Simulation summary

- hydroxylated monoclinic HfO2(-111), with 2.3 terminal OH and 2.3 bridging OH per nm², F atom (bonded to Si, and to Hf of the surface; one of 2 alike) of intact adsorbed SiF4, coverage 0.76 per nm²: HSE06 ΔSCF on r2SCAN+rVV10 geometries (remark: not checked against measurements) ΔBE(F 1s) vs. F bonded to Si in SiF4(g) -3.88 eV
- clean α-Al2O3(0001), F atom (bonded to Al of the surface; F-surface Al 1.64 Å) of reacted MoF6 (split into F4Mo (on Al and O) and 2 × F (on Al)), adsorbate coverage of 0.73 per nm²: HSE06 ΔSCF on r2SCAN+rVV10 geometries (remark: not checked against measurements; other products may be lower) ΔBE(F 1s) vs. F bonded to Mo in MoF6(g) -3.87 eV
- low-cristobalite SiO2 (101) facet terminated by single silanols at 4.9/nm², F atom (in F4P; bonded to P; F-P 1.55 Å; one of 2 alike) of reacted PF5 (split into F4HOP (with OH from the slab, with no bond to the surface) and F (on Si)), adsorbate coverage of 0.61 per nm²: r2SCAN ΔSCF on r2SCAN+rVV10 geometries (remark: not checked against measurements; other products may be lower) ΔBE(F 1s) relative to the site-averaged value for F bonded to P in gas-phase PF5 -1.15 eV, initial-state part of the F 1s shift (relative to F bonded to P in gaseous PF5, the mean over its unlike such atoms) -0.43 eV, final-state (screening) part of the F 1s shift (relative to F bonded to P in gaseous PF5, the mean over its unlike such atoms) -0.72 eV
- β-Si3N4(0001) with 6.0 NH2 and 6.0 NH per nm², F atom (bonded to Si of the surface; accepting an H bond from N) of reacted MoF6 (split into F5H2MoN (with NH2 from the slab, with no bond to the surface) and F (on Si)), coverage 0.67 per nm²: PBEsol ΔSCF on r2SCAN+rVV10 geometries (remark: not checked against measurements; other products may be lower) ΔBE(F 1s) vs. F bonded to Mo in MoF6(g) -3.44 eV
- TaN(100) (cubic, clean, distorted), F atom (in CF2; bonded to C; one of 2 alike) of reacted CF4 (split into CF2 (on Ta) and 2 × F (on Ta)), adsorbate coverage of 0.65 per nm²: RPBE ΔSCF on r2SCAN+rVV10 geometries (remark: not checked against measurements; the thin slab distorts; the surface is metastable, as it has a lower form; the slab is probably too thin, so it may be 0.4 eV off; other products may be lower) F 1s core-electron binding energy shift (ΔCEBE) relative to F bound to C in an isolated CF4 molecule once the adsorbate-free substrate's work function is added -5.24 eV
- clean (001) face of TiSi2 in the C54 structure, F atom (bonded to C, and to Ti of the surface; F-C 1.57 Å, F-surface Ti 2.10 Å; one of 2 alike) of intact adsorbed hexafluorobutadiene, adsorbate coverage of 0.64 per nm²: r2SCAN ΔSCF on r2SCAN+rVV10 geometries (remark: not checked against measurements; the thin slab distorts; the surface is metastable, as it has a lower form; at best metastable, as a reacted form is lower) F 1s CLS w.r.t. C-bound F in C4F6(g) (heavy-neighbour distance 1.35 Å, adsorbate-free surface WF added) -4.31 eV, initial-state part of the F 1s shift (relative to F bonded to C in gaseous C4F6, 1.35 Å from its heavy neighbour, after adding the adsorbate-free surface's work function) -0.27 eV, final-state (screening) part of the F 1s shift (relative to F bonded to C in gaseous C4F6, 1.35 Å from its heavy neighbour, after adding the adsorbate-free surface's work function) -4.04 eV
- adsorbate-free Mo(110), F atom (in F4W; bonded to W) of the adsorbed product of the step WF5* → WF4* + F* (earlier: WF6 dissociates at its bond to F), adsorbate coverage of 0.89 per nm²: PBEsol ΔSCF on r2SCAN+rVV10 geometries (remark: not checked against measurements; the product may have lower forms) F 1s core-electron binding energy shift (ΔCEBE) relative to F bound to W in an isolated WF6 molecule once the adsorbate-free substrate's work function is added -3.86 eV
- bare Ir(111), F atom (bonded to Ir of the surface) of reacted SF4 (split into F3S (on Ir) and F (on Ir)), coverage 0.98 per nm²: PBEsol ΔSCF on r2SCAN+rVV10 geometries (remark: not checked against measurements; other products may be lower) core-level shift (CLS) of F 1s, after addition of the surface's pre-adsorption work function, with respect to the mean over the distinct F atoms bound to S in the free SF4 molecule -6.35 eV
- clean RuAl(110), F atom (bonded to Al and Ru of the surface) of reacted XeF2 (split into Xe (on Ru), F (on Al) and F (on Al and Ru)), adsorbate coverage of 1.00 per nm²: r2SCAN ΔSCF on r2SCAN+rVV10 geometries (remark: not checked against measurements; other products may be lower) F 1s core-electron binding energy shift (ΔCEBE) relative to F bound to Xe in an isolated XeF2 molecule once the adsorbate-free substrate's work function is added -2.51 eV, F 1s initial-state shift vs. Xe-bound F in XeF2(g), adsorbate-free surface work function added 0.05 eV, F 1s core-level shift minus its initial-state part, both relative to F bonded to Xe in gas-phase XeF2 and with the adsorbate-free surface work function added -2.56 eV
- H-capped Si(111) with H bonded 1:1 to the top-layer Si atoms, F atom (bonded to Si of the surface; accepting an H bond from F) of reacted XeF2 (split into Xe (with no bond to the surface), F (on Si) and HF (with H from the slab, with no bond to the surface)), adsorbate coverage of 0.87 per nm²: PBEsol ΔSCF on r2SCAN+rVV10 geometries (remark: not checked against measurements; other products may be lower) ΔBE(F 1s) vs. F bonded to Xe in XeF2(g) -0.82 eV
- adsorbate-free Ru(0001), F atom (bonded to C; F-C 1.34 Å; one of 3 alike) of intact adsorbed hexafluoroacetylacetone (enol), adsorbate coverage of 0.99 per nm²: PBEsol ΔSCF on r2SCAN+rVV10 geometries (remark: not checked against measurements) core-level F 1s binding-energy shift (relative to F bonded to C in gaseous Hhfac, 1.34 Å from its heavy neighbour, after adding the adsorbate-free surface's work function) -1.92 eV
- bixbyite In2O3 (Ia-3), F on O's site next to Si on In's site, charge +2, on the In site with 6 O at 2.13 to 2.23 Å, atom: F with 3 In at 2.16 to 2.23 Å, 4 O at 2.64 to 2.79 Å and 1 Si at 2.80 Å, part of the defect: PBEsol ΔSCF on r2SCAN geometries (remark: such values missed their lab check, which had only other elements) F 1s XPS chemical shift vs. F on the O site (q = +1) 0.09 eV
- ordered Hf0.5Zr0.5O2 (Pc), (F_O–Mg_Hf) defect complex, polar orthorhombic phase, Hf and Zr in alternate (001) planes, charge -1, on the O site with 2 Hf at 2.04 to 2.13 Å and 1 Zr at 2.17 Å, atom: F with 1 Mg at 2.09 Å, 1 Hf at 2.25 Å, 1 Zr at 2.29 Å and 3 O at 2.52 to 2.68 Å, part of the defect: r2SCAN ΔSCF (remark: such values missed their lab check, which had only other elements) F 1s XPS chemical shift vs. F on the O site (q = +1) -0.88 eV, initial-state contribution to the F 1s core-level shift relative to substitutional F on the O site in charge state +1 -0.96 eV, core-hole screening contribution to the F 1s binding-energy shift with respect to substitutional F_O with charge +1 0.08 eV
- clean NiSi(010) (Pnma setting, b the shortest axis), F atom (bonded to Si of the surface; one of 3 alike) of reacted NF3 (split into N (on Ni and Si) and 3 × F (on Si)), adsorbate coverage of 0.89 per nm²: PBEsol ΔSCF on r2SCAN+rVV10 geometries (remark: not checked against measurements; the thin slab distorts; the surface is metastable, as it has a lower form; other products may be lower) F 1s core-electron binding energy shift (ΔCEBE) relative to F bound to N in an isolated NF3 molecule once the adsorbate-free substrate's work function is added -5.03 eV
- 2H-MoS2 (P63/mmc), F on S's site next to N on S's site, 2H polytype, at the measured lattice, charge 0, atom: F with 3 Mo at 2.27 Å and 1 N at 2.41 Å, part of the defect: PBEsol ΔSCF on r2SCAN geometries (remark: such values missed their lab check, which had only other elements) F 1s XPS chemical shift vs. F on the S site (q = -1) 1.17 eV
- 4H-SiC (P63mc), F on C's site next to N on C's site, 4H polytype, charge 0, on the C site with 4 Si at 1.89 Å and the C site with 4 Si at 1.88 to 1.90 Å, atom: F with 2 Si at 1.64 to 1.98 Å, part of the defect: HSE06 ΔSCF on r2SCAN geometries (remark: such values missed their lab check, which had only other elements) F 1s XPS chemical shift vs. F on the C site (q = +1) -1.10 eV
- monoclinic zirconium(IV) oxide (P21/c), (F_O–Si_Zr) defect complex, charge +1, on the O site with 3 Zr at 2.05 to 2.16 Å, atom: F with 2 Zr at 2.15 to 2.24 Å, 3 O at 2.57 to 2.75 Å and 1 Si at 2.59 Å, part of the defect: PBEsol ΔSCF on r2SCAN geometries (remark: such values missed their lab check, which had only other elements) F 1s XPS chemical shift vs. F on the O site (q = +1) -1.04 eV
- clean NiAl(110), F atom (bonded to Al of the surface) of reacted NF3 (split into N (on Al and Ni) and 3 × F (on Al)), adsorbate coverage of 1.08 per nm²: RPBE ΔSCF on r2SCAN+rVV10 geometries (remark: not checked against measurements; other products may be lower) F 1s core-electron binding energy shift (ΔCEBE) relative to F bound to N in an isolated NF3 molecule once the adsorbate-free substrate's work function is added -6.48 eV
- dimerized (100) surface of Si0.5Ge0.5 with (2×1) periodicity and one hydrogen atom adsorbed on each dimer atom, F atom (in F4S, which has no bond to the surface; bonded to S; F-S 1.56 Å; one of 2 alike) of reacted SF6 (split into F4S (with no bond to the surface) and 2 × F (on Si)), adsorbate coverage of 0.82 per nm²: HSE06 ΔSCF on r2SCAN+rVV10 geometries (remark: not checked against measurements; one random arrangement of the alloy; other products may be lower; less sure, as electrons probably drifted into a level that the hole pulls down; a charge-transfer final state, so the main line may lie higher) ΔBE(F 1s) vs. F bonded to S in SF6(g) -2.02 eV
- clean CoSi2(111) surface with Si–Co–Si trilayer termination, F atom (bonded to Si of the surface; one of 2 alike) of reacted F2 (split into 2 × F (on Si)), adsorbate coverage of 0.91 per nm²: RPBE ΔSCF on r2SCAN+rVV10 geometries (remark: not checked against measurements; other products may be lower) F 1s binding energy shift relative to F bonded to F in gas-phase F2, after adding the work function of the adsorbate-free surface -6.85 eV
- adsorbate-free W(110), F atom (bonded to 2 W of the surface) of reacted ClF3 (split into Cl (on W) and 3 × F (on W)), adsorbate coverage of 0.88 per nm²: PBEsol ΔSCF on r2SCAN+rVV10 geometries (remark: not checked against measurements; other products may be lower) core-level shift (CLS) of F 1s, after addition of the surface's pre-adsorption work function, with respect to the mean over the distinct F atoms bound to Cl in the free ClF3 molecule -3.67 eV